| crystal | case | theory | remark | combined contribution of all calcium atoms to the net spin magnetisation [electrons] | combined contribution of all oxygen atoms to the net spin magnetisation [electrons] | combined contribution of all yttrium atoms to the net spin magnetisation [electrons] |
|---|---|---|---|---|---|---|
| C-type Y₂O₃ | calcium incorporated on the yttrium sublattice, q = 0, S = 1/2, 6-fold coordinated Y site with a mean O–Y distance of 2.28 Å, approximate C1 symmetry | PBEsol on HSE06 geometries | a lower, rearranged state exists | 0.00 | 1.02 | -0.02 |